Simulation summary

DFT (r2SCAN) predicts that Sc3Hf3TiN8 in R-3m, no. 166 has an intensity reflection coefficient at 450 nm of 36 %, an intensity reflection coefficient at 550 nm of 25 %, an intensity reflection coefficient at 633 nm of 18 % and an intensity reflection coefficient at 650 nm of 17 %.
DFT (r2SCAN) gives Sr2Cu2Sn in C2/c an intensity reflection coefficient at 450 nm of 48 %, an intensity reflection coefficient at 550 nm of 56 %, an intensity reflection coefficient at 633 nm of 58 % and an intensity reflection coefficient at 650 nm of 58 %.
DFT (r2SCAN) predicts that Fe3Co5 in P4/mmm, no. 123 has an intensity reflection coefficient at 450 nm of 49 %, an intensity reflection coefficient at 550 nm of 50 %, an intensity reflection coefficient at 633 nm of 53 % and an intensity reflection coefficient at 650 nm of 54 %.
DFT (r2SCAN) gives Li2Nb2OsIrGa2 in P-4m2, no. 115 an intensity reflection coefficient at 450 nm of 51 %, an intensity reflection coefficient at 550 nm of 50 %, an intensity reflection coefficient at 633 nm of 50 % and an intensity reflection coefficient at 650 nm of 51 %.
DFT (r2SCAN) gives Cu3Pd3Se8 in R-3m, no. 166 an intensity reflection coefficient at 450 nm of 55 %, an intensity reflection coefficient at 550 nm of 58 %, an intensity reflection coefficient at 633 nm of 56 % and an intensity reflection coefficient at 650 nm of 55 %.
DFT (r2SCAN) gives La2Ni4Ga5 in Fmmm, no. 69 an intensity reflection coefficient at 450 nm of 47 %, an intensity reflection coefficient at 550 nm of 50 %, an intensity reflection coefficient at 633 nm of 49 % and an intensity reflection coefficient at 650 nm of 50 %.
DFT (r2SCAN) predicts that Sr2Rh2Sn in C2/c has an intensity reflection coefficient at 450 nm of 49 %, an intensity reflection coefficient at 550 nm of 53 %, an intensity reflection coefficient at 633 nm of 55 % and an intensity reflection coefficient at 650 nm of 55 %.
DFT (r2SCAN) gives YAu2Ga2 in I4/mmm, no. 139 an intensity reflection coefficient at 450 nm of 44 %, an intensity reflection coefficient at 550 nm of 54 %, an intensity reflection coefficient at 633 nm of 61 % and an intensity reflection coefficient at 650 nm of 62 %.
DFT (r2SCAN) gives Ru3Ir5 in Cmmm an intensity reflection coefficient at 450 nm of 75 %, an intensity reflection coefficient at 550 nm of 74 %, an intensity reflection coefficient at 633 nm of 75 % and an intensity reflection coefficient at 650 nm of 75 %.
DFT (r2SCAN) gives LaYC4 in C2/m, no. 12 an intensity reflection coefficient at 450 nm of 26 %, an intensity reflection coefficient at 550 nm of 77 %, an intensity reflection coefficient at 633 nm of 87 % and an intensity reflection coefficient at 650 nm of 88 %.
DFT (r2SCAN) predicts that La2Ir4ZnGe3 in P-4m2, no. 115 has an intensity reflection coefficient at 450 nm of 46 %, an intensity reflection coefficient at 550 nm of 52 %, an intensity reflection coefficient at 633 nm of 52 % and an intensity reflection coefficient at 650 nm of 53 %.
DFT (r2SCAN) predicts that YRhPt4 in Cmmm, no. 65 has an intensity reflection coefficient at 450 nm of 61 %, an intensity reflection coefficient at 550 nm of 63 %, an intensity reflection coefficient at 633 nm of 66 % and an intensity reflection coefficient at 650 nm of 67 %.